Computed values

1. rhombohedral Bi2Se3 [R-3m], interstitial F: HSE06 nearest-neighbour distance d_NN of F (neighbour: Bi), charge +1 2.25 Å, nearest-neighbour distance d_NN of F (neighbour: Bi), charge -1 2.33 Å